TASK predicts that C on O's site with added H near the interface of amorphous Al2O3 on amorphous InGaZnO4 (0.1 Å into the amorphous InGaZnO4 from interface 2) (remark: one site in one model; a metastable level in HSE06; the glass itself may hold the carrier; the passivant doesn't stay bonded at the defect; includes a wider rearrangement of the stack; an unsure charge correction; its depth differs with its charge; the same calculation in HSE06 missed its lab check) has a +5/+4 trap level above the valence band edge of amorphous InGaZnO₄ of 2.16 eV.
r2SCAN gives a Tc substitutional on Al (Tc_Al) in AlN (spin state with total moment 4 μB for defect charge 0 and 5 μB for defect charge -1, metastable form of the defect at charge 0) (remark: such values missed their lab check) a spectral width of the emission at T = 0 K (e⁻ capture, initial q = 0) of 0.51 eV and a luminescence band width at 0 K for capture of a hole by the defect with charge -1 of 0.49 eV.
r²SCAN+rVV10//rev-vdW-DF2 predicts that (CH₃)₃CNH₂ on Mo(110) in the presence of preadsorbed Cp (2.3 × 10¹⁴ cm⁻²) (slab area 1.75 × 10⁻¹⁴ cm² per cell) (remark: the same calculation in rev-vdW-DF2 missed its lab check on clean surfaces) has a binding energy to the surface (negative if bound) of -1.18 eV.
r²SCAN+rVV10 gives the band of the W-O stretch of O bonded to Mo and W (mixed with the Mo-O stretch of O bonded to Mo and W; Mo-Cl stretch of Cl bonded to Mo; one mode per cell) at the reacting site after the step MoO2Cl2 → MoO2Cl* + Cl* on m-WO₃(001) surface without adsorbates (computational cell 1.1 nm² in area) (remark: the product may have lower forms; less sure, as it couples to atoms that were held) a contrib. of named motion to band of 65 %.
r²SCAN ΔSCF predicts that the complex formed by a Si-on-Hf antisite and a N substitutional on O (Si_Hf–N_O) in hafnon (HfSiO₄) (charge +3, atom: Si with 4 O at 1.65 to 1.98 Å and 1 N at 1.85 Å, part of the defect) (remark: such values missed their lab check; the frozen core may make Si's shifts 10 to 20% too large) has a Si 2p XPS chemical shift relative to the defect-free host of 2.53 eV, an initial-state component of the silicon 2p XPS chemical shift, referenced to the defect-free host of 2.77 eV and a screening contribution to the Si 2p binding-energy shift with respect to the pristine crystal of -0.24 eV.
r2SCAN predicts that Zn2SnO4 (P4122) with Hf on 6.25% of the Zn sites (1.5×10²¹ cm⁻³) (periodic array of neutral dopants, site beside 6 O, at the undoped r2SCAN lattice, site symmetry 2, no spin-orbit coupling) (remark: not checked against measurements; another form is close in energy, and other methods may prefer it) has a Fermi energy EF above the conduction-band minimum (CBM) of 1.838 eV.
HSE06 predicts that Ca on Al's site next to interstitial H in alpha-Al2O3 in R-3c (charge +2, spin 1, about C1 symmetry, nucleus: O with 4 Al at 1.87 to 2.19 Å and 1 O at 2.15 Å, with the most spin) has an integrated p spin density inside the atomic PAW sphere of 0.451 electrons.
r²SCAN on HSE06 geometries predicts that a Mn substitutional on Ga (Mn_Ga) in ZnGaInO₄ in P2/m (Ga and Zn ordered in rows, charge -1, spin 5/2, about Cs symmetry, nucleus: O with 1 Mn at 2.08 Å and 3 In at 2.15 to 2.18 Å, 2.08 Å from the atom with the most spin) has a nuclear quadrupole coupling constant of ¹⁷O of 1.15 MHz and a local spin population from Voronoi analysis of 0.064 electrons.
HSE06 predicts that an interstitial Au atom (Auᵢ) in 4H-SiC (4H polytype, charge +2, spin 1/2, about Cs symmetry, nucleus: Si with 4 C at 1.83 to 1.90 Å, 1.83 Å from the atom with the most spin) (remark: the isotropic part lacks core polarization) has an isotropic ²⁹Si hyperfine parameter A_iso of 21.8 MHz and a b(²⁹Si) (A∥ = a + 2b) of 0.26 MHz.
HSE06-D3(BJ)//r²SCAN+rVV10 gives the ligand transfer F* + HBr → Br* + HF, which hands Br to a top Hf atom (originally bonded to 5 F and 3 O) on fluorinated m-HfO₂(1̄11) with 18.3 F/nm² (periodic surface cell, 1.31 nm² in area) (remark: r2SCAN+rVV10 missed its lab check on barriers; a higher saddle may lie on the way; a lower path may exist; a surface atom is also pulled from its site; other bonds change too; the saddle covers only part of the step; the starting site has a lower form; the surface is metastable, as it has a lower form) an energy barrier of the back reaction from the adsorbed products of 0.59 eV.
r2SCAN predicts that Zn diffusion along the (10-13)[1-210] symmetric tilt grain boundary in hcp Ru (remark: this method missed its lab check) has a Q along [12̄10] (formation + migration) of 3.07 eV, a Q along [303̄2̄] (formation + migration) of 4.84 eV, a change in diffusion activation energy from bulk to boundary (direction of lowest activation energy) of -1.64 eV and a lowest grain-boundary diffusion activation energy relative to bulk, including the segregation energy of -2.29 eV.
HSE06 gives an interfacial As dangling bond backed by three Ga, with F added, in HfO₂/GaAs(110) (0.9 Å into the GaAs from interface 1, its upper (110) face against HfO₂) (remark: one site in one model; the passivant doesn't stay bonded at the defect; the defect moves or rebonds away from this site; this method missed its lab check) an isotropic hyperfine coupling constant A_iso of the 75As nucleus with the most spin density, charge state -1 of -13.8 MHz.
transition-state theory on PBEsol with r²SCAN+rVV10's prefactor predicts that a Bi adatom on Rh(100) (remark: the same calculation in r2SCAN+rVV10 missed its lab check on barriers) has a jump rate per path along the easiest diffusion direction at 25 °C of 0.0011 s⁻¹, a jump rate per path along the easiest diffusion direction at 100 °C of 1.2 s⁻¹, a jump rate per path along the easiest diffusion direction at 250 °C of 3800 s⁻¹ and a jump rate per path along the easiest diffusion direction at 400 °C of 330000 s⁻¹.
TASK on r²SCAN+rVV10 geometries gives HfS2 (P-3m1) with P on 1.04% of the S sites (3.1×10²⁰ cm⁻³) (bulk layered crystal, periodic array of neutral dopants, at the undoped r2SCAN+rVV10 lattice, no spin-orbit coupling) (remark: not checked against measurements) a calculated first moment of the minority-spin P p-derived in-gap band, measured from the VBM of 0.60 eV, a calculated onset of the minority-spin P p-derived gap state above the VBM of 0.58 eV, a calculated upper edge of the minority-spin P p in-gap level relative to the VBM of 0.62 eV, a fractional occupation of the minority-spin P p level within the gap of 0.0 % and a fraction of the minority-spin P p in-gap state localized on P of 37 %.
HSE06//r²SCAN+rVV10 predicts that GaN(0001) at 3 F per 4 top-layer Ga, in which 2.9 N atoms per nm² have each been replaced by 3 F (periodic surface cell, 1.05 nm² in area) (remark: a rebuilt layer, which a real surface needn't reach; the polar slab has an unscreened field) has an E_HOMO of the slab's top half (vs. vacuum level) of -9.18 eV and a LUMO level of the upper half of the slab relative to vacuum of -5.08 eV.
LAK on r²SCAN geometries gives an In atom (bonded to 5 O; 3.96 Å from the defect) at an O vacancy holding one H (charge -1; as H on metal; the missing O was bonded to 1 In and 2 Ga; nearest metals In at 1.8 Å, Ga at 1.8 Å, Ga at 2.4 Å, Ga at 3.2 Å and Ga at 3.3 Å) in amorphous multicomponent oxide with In, Ga and Zn cations in a mole ratio of 1:4:1 (remark: such values missed their lab check, which had only other elements; a learned potential made the glass; metals trap two of the electrons, and in HSE06 such forms are almost never as stable as charge +1) a quadrupole coupling constant C_Q of ¹¹⁵In of -146 MHz.